formula; space group; case; functional; volume [Å³/atom]
rhombohedral LuBiC3N6; R3; -2% equibiaxial strain in (0001); HSE; 16.0